Computed values

r²SCAN gives Ge1 Rh1 Sc2 Si1 (No. 12) a Sc 3d electron count per atom (filled states) of 1.8, a band center ε_3d − EF of occupied Sc states of -2.07 eV, a Rh 4d electron count per atom (filled states) of 8.4, a band center ε_4d − EF of occupied Rh states of -3.21 eV, a Ge 4s electron count per atom (filled states) of 1.4 and a band center ε_4s − EF of occupied Ge states of -8.95 eV. r²SCAN+rVV10 gives P2 Se6 Sn2 (No. 14) a Sn 5s electron count per atom (filled states) of 1.9, a normalized first moment of the occupied Sn 5s projected density of states about the VBM of -5.40 eV, a Sn 5p electron count per atom (filled states) of 1.7, a P 3p electron count per atom (filled states) of 3.0, a Se 4p electron count per atom (filled states) of 4.4 and a normalized first moment of the occupied Se 4p projected density of states about the VBM of -2.60 eV. r²SCAN+rVV10 gives copper gold aluminum telluride (CuAuAl2Te4) (No. 31) a Cu 3d electron count per atom (filled states) of 9.8, a normalized first moment of the occupied Cu 3d projected density of states about the VBM of -2.31 eV, an Au 5d electron count per atom (filled states) of 9.8, a normalized first moment of the occupied Au 5d projected density of states about the VBM of -3.96 eV, an Al 3p electron count per atom (filled states) of 1.8 and a Te 5s electron count per atom (filled states) of 1.7. r²SCAN gives lithium yttrium neptunium selenide (Li3Y2NpSe6) (No. 12) an Y 4d electron count per atom (filled states) of 1.8, a Np 6d electron count per atom (filled states) of 2.0, a Np 5f electron count per atom (filled states) of 4.2, a normalized first moment of the occupied Np 5f projected density of states about the VBM of -0.47 eV, a Se 4p electron count per atom (filled states) of 4.8 and a normalized first moment of the occupied Se 4p projected density of states about the VBM of -2.78 eV. r²SCAN+rVV10 predicts that C10H16ClNO (No. 4) has a C 2p electron count per atom (filled states) of 2.9, a normalized first moment of the occupied C 2p projected density of states about the VBM of -4.40 eV, a H 1s electron count per atom (filled states) of 0.6, a normalized first moment of the occupied H 1s projected density of states about the VBM of -5.27 eV, an O 2p electron count per atom (filled states) of 4.8 and a normalized first moment of the occupied O 2p projected density of states about the VBM of -3.66 eV. r²SCAN predicts that bismuth scandium tantalum oxide (BiSc2TaO8) (No. 65) has a Ta 5d electron count per atom (filled states) of 2.2, a normalized first moment of the occupied Ta 5d projected density of states about the VBM of -3.83 eV, an O 2p electron count per atom (filled states) of 4.9 and a normalized first moment of the occupied O 2p projected density of states about the VBM of -2.35 eV. r²SCAN predicts that Y2Mn3RuGe4 (P-4m2) has an Y 4d electron count per atom (filled states) of 2.1, a band center ε_4d − EF of occupied Y states of -2.83 eV, a Mn 3d electron count per atom (filled states) of 5.6, a band center ε_3d − EF of occupied Mn states of -3.24 eV, a Ru 4d electron count per atom (filled states) of 7.5 and a band center ε_4d − EF of occupied Ru states of -2.63 eV. r²SCAN predicts that rubidium protactinium uranium oxide (Rb4Pa3UO12) (No. 229) has a Rb 4p electron count per atom (filled states) of 5.9, a normalized first moment of the occupied Rb 4p projected density of states about the VBM of -10.66 eV, a Pa 6d electron count per atom (filled states) of 1.7, a normalized first moment of the occupied Pa 6d projected density of states about the VBM of -4.40 eV, a Pa 5f electron count per atom (filled states) of 1.5 and a normalized first moment of the occupied Pa 5f projected density of states about the VBM of -3.27 eV.